With N12, we obtain for Ga$_{2}$InSb$_{3}$ (P6$_{3}$mc) an arithmetic mean of the Voigt and Reuss shear moduli of 25.42 GPa, a polycrystalline Young's modulus (Hill) of 64.27 GPa, an elastic stiffness constant C$_{11}$ of 80.57 GPa, an elastic stiffness constant C$_{12}$ of 30.21 GPa, an elastic stiffness constant C$_{13}$ of 22.61 GPa and an elastic stiffness constant C$_{33}$ of 97.49 GPa.
With PET-OMat-S (machine-learned potential), we obtain for As$_{2}$PbZn (R3m) an arithmetic mean of the Voigt and Reuss shear moduli of 21.27 GPa, a polycrystalline Young's modulus (Hill) of 55.19 GPa, an elastic stiffness constant C$_{11}$ of 82.15 GPa, an elastic stiffness constant C$_{12}$ of 33.70 GPa, an elastic stiffness constant C$_{13}$ of 22.75 GPa and an elastic stiffness constant C$_{33}$ of 86.17 GPa.
Calculations on Ge$_{3}$N$_{2}$O$_{3}$ (Cmcm) with Hartree-Fock+SOC (remark: doubtful: it relaxed to a cell whose proportions differ from the given one's by over 8%) yield an arithmetic mean of the Voigt and Reuss shear moduli of 121.5 GPa, a polycrystalline Young's modulus (Hill) of 309.6 GPa, a Poisson's ratio (Hill) of 0.275, a longitudinal sound velocity v$_{l}$ (polycrystalline) of 8.233 km s⁻¹ and a polycrystalline shear wave velocity of 4.589 km s⁻¹.
Calculations on Li2Be2PAs (P-6m2) with PET-OMat-S (machine-learned potential) yield an arithmetic mean of the Voigt and Reuss shear moduli of 36.74 GPa, a polycrystalline Young's modulus (Hill) of 88.68 GPa, an elastic stiffness constant C$_{11}$ of 192.3 GPa, an elastic stiffness constant C$_{12}$ of 47.67 GPa, an elastic stiffness constant C$_{13}$ of 15.31 GPa and an elastic stiffness constant C$_{33}$ of 41.20 GPa.